Calculated properties

1. trigonal YGaAl2N4 (P3m1, trigonal), lattice fixed to that of ScGaAl2N4: GW (G0W0 from PBE) computed smallest direct gap 3.561 eV